DFT results

According to DFT-PBE, Pb4S3Se [I4/mmm] has a lattice parameter a of 6.076 Å and a c-axis length of 12.09 Å.
According to PBE+D3(BJ), GeSSe [P3m1, no. 156] has a volume per atom of 21 A^3/atom.
At the DFT (r2SCAN) level, ε-FeSi [P213] shows a theoretical bandgap energy of 0.3 eV. Experiment gives it a band gap of 0.06 eV (B20, approximate value).
According to DFT-PBEsol, CoNi2O3 [P-3m1, no. 164] has a lattice parameter a of 2.872 Å and a c-axis length of 7.378 Å.
At the r²SCAN+D3(BJ) level, HfPtS4 [P2/m] (remark: doubtful: the cell's symmetry or starting geometry may have kept it from a lower structure) shows a mean nearest-neighbour distance of 2.437 Å.
According to DFT (LDA), a nanosheet of GaIn3S3Se has an enthalpy of formation of -0.6 eV atom⁻¹.
At the MACE-MPA-0 (machine-learned potential) level, KSe2Ti [R3m, no. 160] shows a volume per atom of 24 A^3/atom.
At the DFT (r2SCAN) level, a neutral Si-on-Ge antisite (site 2 of 2) in Ge2SiN4 [Cc] (28-atom cell) shows a mean radial displacement of the defect's first coordination shell (positive outward) of -0.089 Å and a displacement d_max of the most displaced host atom of 0.094 Å.